| compound | space group | system | method | remark | result |
|---|---|---|---|---|---|
| self-trapped holes (a peroxide at charge +2) in amorphous InGaZnO4 (cooled at 270 K/ps) | - | on atoms within a few Å of an O site at the top of the valence band, originally bonded to Ga at 1.86 Å, Zn at 1.93 Å, In at 2.09 Å, Fermi level at the conduction band minimum, against the perfect film | DD-PBE0 | a learned potential made the glass; not checked against measurements, and a related check on crystals missed; one site in one model | formation energy in charge state +2 4.51 eV |
| amorphous SiO2 with 4.1 OH/nm² | - | reaction O-H* + Ru(C6H6)(chd) → O-Ru(chd)(C6H6·H)* (Ru(C6H6)(chd) = (benzene)(1,3-cyclohexadiene)ruthenium), 1.45 nm² cell, gas at 10 Pa | transition-state theory on ωB97M-V//r²SCAN+rVV10 | r2SCAN+rVV10 missed its lab check on sticking probabilities; a lower path may exist; one patch of a glass that a learned potential made; the slab has a lower form; with estimated vibrations | log10(k/s⁻¹) from the adsorbed state at 250 °C -8.6 |
| cyclo[CH2CH2CH2CH2CH]* + * → cyclo[CH2CH2CH2CHCH]* + H* over Mo(321) | - | - | r²SCAN+rVV10//rev-vdW-DF2 | not checked against measurements | surface reaction energy ΔE, each adsorbate in its own cell -0.50 eV |
| Ru | P63/mmc | cleavage through a sheet of Mg on Ru sites in the (0001) plane, 3.95 Mg per nm² or 1 per 4 primitive cells of the plane, neutral cell, cut between atomic planes 2.13 Å apart | RPBE on rescaled r²SCAN geometries | not checked against measurements | relaxed work of separation W_sep (both surfaces combined) 4.01 J/m2 |
| elemental silicon (Si) | - | Pd substitutional (PdSi), in its lowest form at each charge | DD-r²SCAN | - | P_min (q = +1, EF at VBM), lowest principal value of the elastic dipole tensor Pij (P > 0 for expansion) -4.2 eV; intermediate principal value of the elastic dipole tensor (positive = expansive) for charge state +1, Fermi level at the VBM -3.2 eV; highest elastic dipole principal value for the defect with charge +1, Fermi level at the top of the valence band (expansion positive) 5.2 eV |
| amorphous HfO2 with 6.7 OH per nm² | - | reaction O-H* + Hf(NMe2)4 → O-Hf(NMe2)3* + HNMe2 (Hf(NMe2)4 = tetrakis(dimethylamido)hafnium) at a full inhibitor layer of pivalic acid (bound by tBuCOOH + OH* → C5H9O2* + H2O; 3.3 per nm²), 1.19 nm² cell | r²SCAN+rVV10 | a surface atom is drawn up, over an unknown barrier; an unconfirmed saddle; one patch of a glass that a learned potential made | QTAIM charge of the reacting O atom at the transition state -1.33 e; QTAIM charge of the reacting H atom at the transition state 0.58 e; QTAIM charge of the reacting Hf atom at the transition state 2.47 e; QTAIM charge of the reacting N atom at the transition state -1.25 e |
| bare α-Al2O3(0001) | - | Al atom (in CH3Al; bonded to C, and to 3 O of the surface) of reacted AlHMe2 (split into CH3Al (on O), H (on Al) and CH3 (on Al)), coverage 0.73 per nm² | HSE06 ΔSCF on r²SCAN+rVV10 geometries | not checked against measurements; other products may be lower | core-level Al 2p3/2 binding-energy shift (relative to Al bonded to H and 2 C in gaseous AlHMe2) -0.95 eV |